GaAlPAs in R3m / DFT (r2SCAN) / hole conductivity effective mass (directional harmonic mean) 0.258 m_0
ScInYGaN₄ in P2/m / DFT-PBE (remark: doubtful: the gap is so narrow that the bands may be inverted) / hole conductivity effective mass (directional harmonic mean) 0.521 m_0
cotunnite HfO₂ in Pnma / rSCAN / hole conductivity effective mass (directional harmonic mean) 1.052 m_0
KNaH4N2 in Pm / DFT (r2SCAN) (remark: doubtful) / hole conductivity effective mass (directional harmonic mean) 1.517 m_0
W3MoO12 in Amm2 / DFT-PBEsol (remark: doubtful) / hole conductivity effective mass (directional harmonic mean) 1.638 m_0
InAl₃O₆ in R3, biaxially strained by +2.4% in the (0001) plane / DFT-PBE (remark: doubtful) / hole conductivity effective mass (directional harmonic mean) 1.786 m_0
monoclinic ZrO₂ in P2₁/c, biaxially strained by -2.25% in the (010) plane / AM05 / hole conductivity effective mass (directional harmonic mean) 1.231 m_0
MgSe in P6₃mc / DFT (r2SCAN) / hole conductivity effective mass (directional harmonic mean) 0.631 m_0
RbAlSiO4 in P63, +3% uniaxial strain along [11-20] / DFT-PBE (remark: doubtful) / hole conductivity effective mass (directional harmonic mean) 1.911 m_0
SnGeSSe, atomically thin sheet, -1% uniaxial strain along the shortest lattice vector / WC / hole conductivity effective mass (directional harmonic mean) 0.212 m_0
CsRbBi2F8 in P2/m, -1% biaxial strain in the (010) plane / DFT-PBEsol (remark: doubtful) / hole conductivity effective mass (directional harmonic mean) 1.972 m_0
BaSrZr2O6 in Amm2, -1.2% uniaxial strain along [001] / DFT (r2SCAN) (remark: doubtful) / hole conductivity effective mass (directional harmonic mean) 1.286 m_0 / strain energy 1.425 meV/atom / uniaxial stress (tension positive) -2.702 GPa
SrCaTiSnO₆ in I4̄, biaxially strained by -1% in the (100) plane / DFT (LDA) (remark: doubtful) / hole conductivity effective mass (directional harmonic mean) 2.063 m_0
BaTaSbO₆ in F4̄3m / DFT-PBEsol (remark: doubtful) / hole conductivity effective mass (directional harmonic mean) 1.436 m_0
PbMgS₂ in P3m1 / DFT (r2SCAN) (remark: doubtful) / hole conductivity effective mass (directional harmonic mean) 0.661 m_0
Ga₄Al₂P₃As₃ in Cm / mBJ / hole conductivity effective mass (directional harmonic mean) 0.298 m_0